Crystal	System	Functional	Remark	Monolayer height, measured from the uncoated surface's highest atom to the molecules' highest atom with H omitted [Å]
bare Ru(0001)	ordered monolayer of the phosphonic acid C6H2F5O3P (R-PO(OH)2 → RPO3H* + ½ H2, R = pentafluorophenyl), 2.65 molecules per nm², 1 per cell	rev-vdW-DF2	this kind of calculation missed its lab check	8.7
uncoated NiAl(110) substrate	ordered monolayer of the phosphonic acid C12H24F3O3P (R-PO(OH)2 → RPO3H* + ½ H2, R = 12,12,12-trifluorododecyl), 3.46 molecules per nm², 2 per cell	rev-vdW-DF2	this kind of calculation missed its lab check	14.2
β-Si3N4(0001) with 6.0 OH and 6.0 NH per nm²	ordered monolayer of the aminosilane C15H36N2Si (O-H* + R-SiMe2(NMe2) → O-SiMe2R* + HNMe2, R = 11-aminoundecyl), 2 molecules per nm², 1 per cell	rev-vdW-DF2	this kind of calculation missed its lab check	7.8
uncoated MgO(100) substrate	ordered monolayer of the thiol C12H26S (R-SH → RS* + H*, R = dodecyl, H* on a surface anion), 3.25 molecules per nm², 2 per cell	rev-vdW-DF2	this kind of calculation missed its lab check; protons moved, so the layer isn't quite the equation's product	11.2
adsorbate-free Ni(111) surface	ordered monolayer of the carboxylic acid C13H10O2 (R-COOH → RCOO* + ½ H2, R = biphenyl-4-yl), 4.81 molecules per nm², 2 per cell	rev-vdW-DF2	this kind of calculation missed its lab check	11.2
bare Au(111)	ordered monolayer of the phosphonic acid C10H6F17O3P (R-PO(OH)2 → RPO3* + H2, R = 1H,1H,2H,2H-perfluorodecyl), 2.75 molecules per nm², 1 per cell	rev-vdW-DF2	this kind of calculation missed its lab check; without the herringbone reconstruction	13.0
unpassivated (110) face of rutile-structured SnO₂	ordered monolayer of the thiol C6H6S (R-SH → RS* + H*, R = phenyl, H* on a surface anion), 3.11 molecules per nm², 2 per cell	rev-vdW-DF2	this kind of calculation missed its lab check; sensitive to the slab's thickness	4.1
adsorbate-free Pt(111) surface	ordered monolayer of the thiol C10H5F17S (R-SH → RS* + ½ H2, R = 1H,1H,2H,2H-perfluorodecyl), 2.5 molecules per nm², 1 per cell	rev-vdW-DF2	this kind of calculation missed its lab check	10.8
bare tetragonal SrTiO3(001), SrO-ended	ordered monolayer of the amine C10H6F17N (R-NH2 → RNH2*, R = 1H,1H,2H,2H-perfluorodecyl), 1.65 molecules per nm², 1 per cell	rev-vdW-DF2	this kind of calculation missed its lab check	8.5
adsorbate-free Ti(0001) surface	ordered monolayer of the carboxylic acid C5H10O2 (R-COOH → RCOO* + ½ H2, R = butyl), 5.39 molecules per nm², 2 per cell	rev-vdW-DF2	this kind of calculation missed its lab check; r2SCAN+rVV10's magnetism here may be an artefact; a carboxylate has bent over, and binds through its carbon too; without spin, though the layer may be magnetic	6.2
uncoated TiN(100) substrate	ordered monolayer of the thiol C6H5F9S (R-SH → RS* + ½ H2, R = 1H,1H,2H,2H-perfluorohexyl), 3.2 molecules per nm², 2 per cell	rev-vdW-DF2	this kind of calculation missed its lab check	8.5
adsorbate-free W(110) surface	ordered monolayer of the phosphonic acid C6H2F5O3P (R-PO(OH)2 → RPO3H* + ½ H2, R = pentafluorophenyl), 2.83 molecules per nm², 1 per cell	rev-vdW-DF2	this kind of calculation missed its lab check	8.7
uncoated TiC(100) substrate	ordered monolayer of the amine C8H19N (R-NH2 → RNH2*, R = octyl), 3.57 molecules per nm², 1 per cell	rev-vdW-DF2	this kind of calculation missed its lab check	8.2
uncoated AlN(101̄0) substrate	ordered monolayer of the thiol C11H24S (R-SH → RS* + H*, R = undecyl, H* on a surface anion), 2.59 molecules per nm², 2 per cell	rev-vdW-DF2	this kind of calculation missed its lab check	8.3
adsorbate-free Rh(111) surface	ordered monolayer of the alkyne C20H38 (R-C≡CH → RCC* + ½ H2, R = octadecyl), 5.36 molecules per nm², 1 per cell	rev-vdW-DF2	this kind of calculation missed its lab check	24.8
uncoated GaN(101̄0) substrate	ordered monolayer of the sulfonic acid C12H26O3S (R-SO3H → RSO3* + H*, R = dodecyl, H* on a surface anion), 4.06 molecules per nm², 2 per cell	rev-vdW-DF2	this kind of calculation missed its lab check	13.8
adsorbate-free Cu(100) surface	ordered monolayer of the thiol C7H8S (R-SH → RS* + ½ H2, R = benzyl), 3.94 molecules per nm², 2 per cell	rev-vdW-DF2	this kind of calculation missed its lab check; without the metal adatoms that real thiolates bind	6.2
bare Ta(110)	ordered monolayer of the alcohol C18H38O (R-OH → RO* + ½ H2, R = octadecyl), 5.21 molecules per nm², 2 per cell	rev-vdW-DF2	this kind of calculation missed its lab check	22.5
uncoated wurtzite-phase ZnO (101̄0)	ordered monolayer of the carboxylic acid C12H22O2 (R-COOH → RCOO* + H*, R = undec-10-enyl, H* on a surface anion), 2.98 molecules per nm², 1 per cell	rev-vdW-DF2	this kind of calculation missed its lab check	9.5
bare WC(0001), ending in W	ordered monolayer of the phosphonic acid C8H19O3P (R-PO(OH)2 → RPO3H* + ½ H2, R = octyl), 4.55 molecules per nm², 1 per cell	rev-vdW-DF2	this kind of calculation missed its lab check	11.3
unpassivated (110) face of rutile-structured GeO₂	ordered monolayer of the phosphonic acid C6H7O3P (R-PO(OH)2 → RPO3H* + H*, R = phenyl, H* on a surface anion), 4.2 molecules per nm², 3 per cell	rev-vdW-DF2	this kind of calculation missed its lab check; sensitive to the slab's thickness; not every molecule is bonded to the surface; protons moved, so the layer isn't quite the equation's product	6.2
unpassivated (110) face of rutile-structured TiO₂	ordered monolayer of the phosphonic acid C6H6F9O3P (R-PO(OH)2 → RPO3H* + H*, R = 1H,1H,2H,2H-perfluorohexyl, H* on a surface anion), 2.61 molecules per nm², 1 per cell	rev-vdW-DF2	this kind of calculation missed its lab check; sensitive to the slab's thickness	7.1
adsorbate-free Pd(111) surface	ordered monolayer of the thiol C8H18S (R-SH → RS* + ½ H2, R = octyl), 3.81 molecules per nm², 1 per cell	rev-vdW-DF2	this kind of calculation missed its lab check; r2SCAN+rVV10's magnetism here may be an artefact	8.7
4H-SiC(0001):OH, with a 1:1 ratio of OH to top-layer Si atoms	ordered monolayer of the silanetriol C12H25F3O3Si (O-H* + R-Si(OH)3 → O-Si(OH)2R* + H2O, R = 12,12,12-trifluorododecyl), 4.88 molecules per nm², 2 per cell	rev-vdW-DF2	this kind of calculation missed its lab check; on the hexagonally stacked one of this polytype's two terraces; the silanes aren't cross-linked	16.6